Computed values

crystal; space group; functional; remark; energy of mixing from AlB5N6 and ScB5N6 in the P-62m structure [meV/atom]
orthorhombic ScAlB10N12; Imm2; DFT (LDA); doubtful: it includes the strain energy of another functional's geometry; 16.39